Computed values

## delafossite CuGaO2 (R-3m)
r2SCAN results
orientationally averaged coefficient of linear thermal expansion α_L at 300 K from fully quasiharmonic r²SCAN calculations: 7.0 ×10⁻⁶ K⁻¹
degree of cancellation of the positive thermal expansivity contribution by negative-γ phonon modes at T = 300 K (r2SCAN meta-GGA): 1 %
lattice heat conductivity over linear thermal expansivity (λ_lat/α) at 300 K with the r2SCAN functional: 4.41 MW/m

## AlBS3 (P63)
r2SCAN results
orientationally averaged coefficient of linear thermal expansion α_L at 300 K from fully quasiharmonic r²SCAN calculations: 6.2 ×10⁻⁶ K⁻¹
degree of cancellation of the positive thermal expansivity contribution by negative-γ phonon modes at T = 300 K (r2SCAN meta-GGA): 30 %

## ThC₂ (I4/mmm)
r2SCAN results
orientationally averaged coefficient of linear thermal expansion α_L at 300 K from fully quasiharmonic r²SCAN calculations: 7.6 ×10⁻⁶ K⁻¹
degree of cancellation of the positive thermal expansivity contribution by negative-γ phonon modes at T = 300 K (r2SCAN meta-GGA): 0.00 %
average αK_T from 300 to 1000 K calculated with r²SCAN: 3.48 MPa/K
observed: ThC2 (α, C2/c): linear thermal expansion coefficient 8.46 10⁻⁶/K

## LuScO₃ (R3̄)
r2SCAN results
orientationally averaged coefficient of linear thermal expansion α_L at 300 K from fully quasiharmonic r²SCAN calculations: 6.6 ×10⁻⁶ K⁻¹
degree of cancellation of the positive thermal expansivity contribution by negative-γ phonon modes at T = 300 K (r2SCAN meta-GGA): 1 %

## L12 CrNi₃
r2SCAN results
orientationally averaged coefficient of linear thermal expansion α_L at 300 K from fully quasiharmonic r²SCAN calculations: 12.2 ×10⁻⁶ K⁻¹
degree of cancellation of the positive thermal expansivity contribution by negative-γ phonon modes at T = 300 K (r2SCAN meta-GGA): 0.00 %
Eα² at 300 K (Young's modulus E, mean linear CTE α from r2SCAN): 31.4 J/(m³ K²)

## spinel MgCo₂O₄
r2SCAN results
orientationally averaged coefficient of linear thermal expansion α_L at 300 K from fully quasiharmonic r²SCAN calculations: 4.6 ×10⁻⁶ K⁻¹
degree of cancellation of the positive thermal expansivity contribution by negative-γ phonon modes at T = 300 K (r2SCAN meta-GGA): 5 %
lattice heat conductivity over linear thermal expansivity (λ_lat/α) at 300 K with the r2SCAN functional: 14.26 MW/m

## BaEuF4 (I41/amd)
r2SCAN results
orientationally averaged coefficient of linear thermal expansion α_L at 300 K from fully quasiharmonic r²SCAN calculations: 19.8 ×10⁻⁶ K⁻¹
degree of cancellation of the positive thermal expansivity contribution by negative-γ phonon modes at T = 300 K (r2SCAN meta-GGA): 0.00 %
thermal expansion mismatch (r2SCAN mean α_L at 300 K vs. 17 × 10⁻⁶/K): 0.9 ×10⁻⁶ K⁻¹

## CaPd₃O₆ (Cmmm)
r2SCAN results
orientationally averaged coefficient of linear thermal expansion α_L at 300 K from fully quasiharmonic r²SCAN calculations: 6.6 ×10⁻⁶ K⁻¹
degree of cancellation of the positive thermal expansivity contribution by negative-γ phonon modes at T = 300 K (r2SCAN meta-GGA): 1 %
lattice heat conductivity over linear thermal expansivity (λ_lat/α) at 300 K with the r2SCAN functional: 6.31 MW/m

## delafossite CuAlO₂ (R3̄m)
r2SCAN results
orientationally averaged coefficient of linear thermal expansion α_L at 300 K from fully quasiharmonic r²SCAN calculations: 6.6 ×10⁻⁶ K⁻¹
degree of cancellation of the positive thermal expansivity contribution by negative-γ phonon modes at T = 300 K (r2SCAN meta-GGA): 0.00 %
lattice heat conductivity over linear thermal expansivity (λ_lat/α) at 300 K with the r2SCAN functional: 9.69 MW/m
observed: linear thermal expansion coefficient 4.1 10⁻⁶/K (delafossite, along c)

## Ti₂CoCu (Fm3̄m)
r2SCAN results
orientationally averaged coefficient of linear thermal expansion α_L at 300 K from fully quasiharmonic r²SCAN calculations: 9.0 ×10⁻⁶ K⁻¹
degree of cancellation of the positive thermal expansivity contribution by negative-γ phonon modes at T = 300 K (r2SCAN meta-GGA): 0.00 %
estimated high-temperature thermal pressure coefficient (r2SCAN): 3.95 MPa/K

## TbB₃O₆ (Ibam)
r2SCAN results
orientationally averaged coefficient of linear thermal expansion α_L at 300 K from fully quasiharmonic r²SCAN calculations: 3.9 ×10⁻⁶ K⁻¹
degree of cancellation of the positive thermal expansivity contribution by negative-γ phonon modes at T = 300 K (r2SCAN meta-GGA): 15 %
lowest linear thermal expansion coefficient in any direction at 300 K (r2SCAN): -3.5 ×10⁻⁶ K⁻¹
r2SCAN linear thermal expansion coefficient (LTEC) along the direction of maximum expansion at 300 K: 12.4 ×10⁻⁶ K⁻¹
lowest axial thermal expansion coefficient α_min at 300 K from r²SCAN: -3.5 ×10⁻⁶ K⁻¹

## Be2SiO4 (I-42d)
r2SCAN results
orientationally averaged coefficient of linear thermal expansion α_L at 300 K from fully quasiharmonic r²SCAN calculations: 3.9 ×10⁻⁶ K⁻¹
degree of cancellation of the positive thermal expansivity contribution by negative-γ phonon modes at T = 300 K (r2SCAN meta-GGA): 1 %
lattice heat conductivity over linear thermal expansivity (λ_lat/α) at 300 K with the r2SCAN functional: 22.32 MW/m
observed: Be2SiO4 (phenacite, R-3): linear thermal expansion coefficient 6.4 10⁻⁶/K

## ScSbO₄ (I4̄m2)
r2SCAN results
orientationally averaged coefficient of linear thermal expansion α_L at 300 K from fully quasiharmonic r²SCAN calculations: 2.7 ×10⁻⁶ K⁻¹
degree of cancellation of the positive thermal expansivity contribution by negative-γ phonon modes at T = 300 K (r2SCAN meta-GGA): 31 %
lattice heat conductivity over linear thermal expansivity (λ_lat/α) at 300 K with the r2SCAN functional: 8.77 MW/m

## CsVN₂ (Fd3̄m)
r2SCAN results
orientationally averaged coefficient of linear thermal expansion α_L at 300 K from fully quasiharmonic r²SCAN calculations: 2.6 ×10⁻⁶ K⁻¹
degree of cancellation of the positive thermal expansivity contribution by negative-γ phonon modes at T = 300 K (r2SCAN meta-GGA): 48 %

## delta-Ni₃Sb
r2SCAN results
orientationally averaged coefficient of linear thermal expansion α_L at 300 K from fully quasiharmonic r²SCAN calculations: 16.2 ×10⁻⁶ K⁻¹
degree of cancellation of the positive thermal expansivity contribution by negative-γ phonon modes at T = 300 K (r2SCAN meta-GGA): 0.00 %

## CaCuPt₂O₆ (Cmmm)
r2SCAN results
orientationally averaged coefficient of linear thermal expansion α_L at 300 K from fully quasiharmonic r²SCAN calculations: 5.3 ×10⁻⁶ K⁻¹
degree of cancellation of the positive thermal expansivity contribution by negative-γ phonon modes at T = 300 K (r2SCAN meta-GGA): 0.00 %
lattice heat conductivity over linear thermal expansivity (λ_lat/α) at 300 K with the r2SCAN functional: 7.42 MW/m

## wurtsalt ZnZrN₂ (P3m1)
r2SCAN results
orientationally averaged coefficient of linear thermal expansion α_L at 300 K from fully quasiharmonic r²SCAN calculations: 8.4 ×10⁻⁶ K⁻¹
degree of cancellation of the positive thermal expansivity contribution by negative-γ phonon modes at T = 300 K (r2SCAN meta-GGA): 0.00 %
lattice heat conductivity over linear thermal expansivity (λ_lat/α) at 300 K with the r2SCAN functional: 1.02 MW/m

## Hf₂TiTaAl₃ (P6mm)
r2SCAN results
orientationally averaged coefficient of linear thermal expansion α_L at 300 K from fully quasiharmonic r²SCAN calculations: 7.7 ×10⁻⁶ K⁻¹
degree of cancellation of the positive thermal expansivity contribution by negative-γ phonon modes at T = 300 K (r2SCAN meta-GGA): 0.00 %

## LiNi3 (Pm-3m)
r2SCAN results
orientationally averaged coefficient of linear thermal expansion α_L at 300 K from fully quasiharmonic r²SCAN calculations: 15.5 ×10⁻⁶ K⁻¹
degree of cancellation of the positive thermal expansivity contribution by negative-γ phonon modes at T = 300 K (r2SCAN meta-GGA): 0.00 %
Eα² at 300 K (Young's modulus E, mean linear CTE α from r2SCAN): 33.0 J/(m³ K²)

## CaZr4As5 (R-3m)
r2SCAN results
orientationally averaged coefficient of linear thermal expansion α_L at 300 K from fully quasiharmonic r²SCAN calculations: 10.8 ×10⁻⁶ K⁻¹
degree of cancellation of the positive thermal expansivity contribution by negative-γ phonon modes at T = 300 K (r2SCAN meta-GGA): 0.00 %

## HfTaCo₄ (F4̄3m)
r2SCAN results
orientationally averaged coefficient of linear thermal expansion α_L at 300 K from fully quasiharmonic r²SCAN calculations: 8.6 ×10⁻⁶ K⁻¹
degree of cancellation of the positive thermal expansivity contribution by negative-γ phonon modes at T = 300 K (r2SCAN meta-GGA): 0.00 %
per-kelvin thermal expansion mismatch stress on a silicon wafer (using the r2SCAN expansivity): 1.88 MPa/K

## AlAsO₄ (I4₁md)
r2SCAN results
orientationally averaged coefficient of linear thermal expansion α_L at 300 K from fully quasiharmonic r²SCAN calculations: 6.2 ×10⁻⁶ K⁻¹
degree of cancellation of the positive thermal expansivity contribution by negative-γ phonon modes at T = 300 K (r2SCAN meta-GGA): 0.00 %
lattice heat conductivity over linear thermal expansivity (λ_lat/α) at 300 K with the r2SCAN functional: 4.47 MW/m

## Fe3RuS8 (P2/m)
r2SCAN+rVV10 results
orientationally averaged coefficient of linear thermal expansion α_L at 300 K from fully quasiharmonic r²SCAN calculations: 7.6 ×10⁻⁶ K⁻¹
degree of cancellation of the positive thermal expansivity contribution by negative-γ phonon modes at T = 300 K (r2SCAN meta-GGA): 0.00 %

## Cd₄Mn₅SbTe₈ (I4̄m2)
r2SCAN+rVV10 results
orientationally averaged coefficient of linear thermal expansion α_L at 300 K from fully quasiharmonic r²SCAN calculations: 3.7 ×10⁻⁶ K⁻¹
proportion of the positive part of the thermal expansion coefficient α at 300 K cancelled by phonons with Grüneisen parameter γ < 0, from r2SCAN with van der Waals corrections: 66 %